According to GGA-PBE, Li1 Na1 Nb2 O6 (#146) (remark: doubtful: it includes the strain energy of another functional's geometry) has an excess enthalpy over a mechanical mixture of R3c LiNbO₃ and R3c NaNbO₃ of 16.25 meV/atom.

At the GGA-PBE level, Li3 Na1 Nb4 O12 (#146) (remark: doubtful: it includes the strain energy of another functional's geometry) shows an excess enthalpy over a mechanical mixture of R3c LiNbO₃ and R3c NaNbO₃ of 14.04 meV/atom.